Computed values

bilayer of H-MoSeTe (Se-Mo-Te from the bottom) on H-MoSeTe (Te-Mo-Se from the bottom) sliding from AbA BcB to AbA CaC stacking, sites labeled bottom to top, uppercase for anions and lowercase for cations
functional: r²SCAN+rVV10
remark: not checked against measurements
shear domain wall energy (Frenkel-Kontorova model): 0.895 eV/nm
tensile domain wall energy (Frenkel-Kontorova model): 1.432 eV/nm
width of a tensile domain wall in the Frenkel–Kontorova model: 5.94 nm